DFT results

crystal, symmetry, functional, average volume per atom [Å^3/atom]
NaAuC₂, "P4/mmm, tetragonal", SevenNet-0 (machine-learned potential), 19.1
Ag2AlGaSTe3, P1, OFR2, 27.4